DFT results

r2SCAN meta-GGA run on HfW3B4 (space group Pmm2) finished: electron-phonon resistivity at 300 K = 22 uOhm cm
HSE06 hybrid DFT run on RuAsTe (space group P21/c), +3.6% shear strain between [100] and [010] finished: calculated band-gap energy = 1.7 eV
PET-OMAD-S (machine-learned potential) run on ordered Sn₀.₂₅Si₀.₂₅Ge₀.₅ (space group Pm) (remark: without LO-TO splitting) finished: top zone-centre optical mode = 370 cm-1
r2SCAN meta-GGA run on AlCaNO (space group Pmc2₁) finished: frequency of the lowest Γ-point optical mode (negative values denote imaginary frequencies) = 131.3 cm-1, average ε∞ = 3.927, orientationally averaged refractive index in the long-wavelength limit = 1.982
r2SCAN meta-GGA run on MgCd2SeTe2 (space group Cm), at 4 GPa finished: maximum first-shell Mg–neighbour separation r_max = 2.719 Å, relative change in volume ΔV/V0 = -7.521 %
HSE06 hybrid DFT run on In₂Ru₃Ta (space group P4/mmm) finished: frequency of the lowest Γ-point optical mode (negative values denote imaginary frequencies) = 84.68 cm-1
WC run on ordered InAs₀.₈Sb₀.₂ (space group I4̄m2), under uniaxial strain of +0.8% in the [001] direction finished: energy relative to the unstrained structure = 0.270 meV atom⁻¹, longitudinal stress in uniaxial tension (+) or compression (−) = 0.363 GPa
GGA-PBEsol run on Au5Al3 (space group Cmmm) finished: cell volume per atom = 16 Å³ per atom